3R-CuScO2
functional: DFT (r2SCAN)
elastic constant C33: 395.3 GPa
elastic constant C44: 20.85 GPa
Poisson's ratio (Hill average): 0.352
longitudinal speed of sound in a polycrystal: 6.857 km/s
transverse speed of sound in a polycrystal: 3.279 km/s
elastic Debye temperature: 470.4 K

Ta3Mg (space group Pm-3n)
functional: PET-OMAD-S (machine-learned potential)
volume: 17.8 Å³ per atom